DFT results

cubic In<sub>2</sub>O<sub>3</sub>, N<sub>O</sub>–Mg<sub>In</sub> center, charge +2, spin 1, on the In site with 6 O at a mean 2.19 Å, about C1 symmetry, nucleus: In with 5 O at 2.07 to 2.19 Å, 3.07 Å from the atom with the most spin / PBEsol on HSE06 geometries / quadrupole coupling eQVzz/h of ¹¹⁵In -114 MHz / net spin on the atom (in its Voronoi cell) 0.002 electrons